DFT results

We ran DFT-LDA on La₆SbAs₂Te₃ (#12) and found that its V/N is 31.0 Å³ per atom.